DFT results

At the PET-OMAD-S+D3(BJ) (machine-learned potential) level, rhombohedral InSbSeTe₂ [R3m] shows a minimum optical phonon frequency ω_min at the Γ point (imaginary modes negative) of 51.11 cm⁻¹.